First-principles data

compound  space group  theory  colour CIELAB (L*)  colour CIELAB (a*)  colour CIELAB (b*)  colour CIELAB (C*)
UOS  P4/nmm  r2SCAN meta-GGA  60  -1  -2  2
CuSc3C2  P63/mmc  r2SCAN meta-GGA  83  -2  6  6